DFT results

Crystal  Symmetry  Case  Functional  Result
Mo2Ti3Hf2N7  #160  in the unit cell of Cr2Ti3Hf2N7  BEEF-vdW  density of states N(E) averaged over approximately E_F ± 0.4 eV 0.469 states/eV per atom
Nb2MnSe4  #12  moments aligned ferromagnetically  DFT-r2SCAN  density of states N(E) averaged over approximately E_F ± 0.4 eV 0.361 states/eV per atom; spin polarisation in the vicinity of the Fermi level 28.93 %; largest single-site spin moment (m_max) 4.140 μ_B
Mg2Si  Pnma  at 8 GPa  DFT-PBEsol  density of states N(E) averaged over approximately E_F ± 0.4 eV 0.213 states/eV per atom
NbPtS2TeSe  #1  P1-type order, 80% pairs of dissimilar atoms  DFT (LDA)  density of states N(E) averaged over approximately E_F ± 0.4 eV 0.494 states/eV per atom
TiTaO4  #14  -  DFT-PBEsol  density of states N(E) averaged over approximately E_F ± 0.4 eV 0.502 states/eV per atom; spin polarisation in the vicinity of the Fermi level 50.80 %; largest single-site spin moment (m_max) 0.635 μ_B
ScMo2AlIn3  #65  Cmmm-type order, 25% pairs of dissimilar atoms  DFT-r2SCAN  density of states N(E) averaged over approximately E_F ± 0.4 eV 0.531 states/eV per atom; energy relative to the ordered Fmm2 structure -11.78 meV atom⁻¹
ReWCr10  #2  -  DFT-HSE06  density of states N(E) averaged over approximately E_F ± 0.4 eV 0.491 states/eV per atom
C24H12Cl4N4O2S8  P-1  -  BEEF-vdW  density of states N(E) averaged over approximately E_F ± 0.4 eV 0.082 states/eV per atom
Pt3O8  #148  +2% equibiaxial strain in (0001)  DFT-r2SCAN  density of states N(E) averaged over approximately E_F ± 0.4 eV 0.628 states/eV per atom; strain energy 6.142 meV atom⁻¹; average in-plane stress (σ_xx + σ_yy)/2 (tensile > 0) 4.746 GPa
CaFeOS  #36  -  DFT-PBEsol  density of states N(E) averaged over approximately E_F ± 0.4 eV 0.610 states/eV per atom; largest single-site spin moment (m_max) 2.797 μ_B
Al3SbAs2  #164  P3m1-type order, 33% pairs of dissimilar atoms  TM  density of states N(E) averaged over approximately E_F ± 0.4 eV 0.310 states/eV per atom; energy relative to the P-3m1 ordering with 33% unlike pairs 3.235 meV atom⁻¹
HfTiCr4  #51  -3% [100] uniaxial strain  DFT-HSE06  density of states N(E) averaged over approximately E_F ± 0.4 eV 0.438 states/eV per atom; strain energy 8.331 meV atom⁻¹; uniaxial stress σ (positive in tension) -6.237 GPa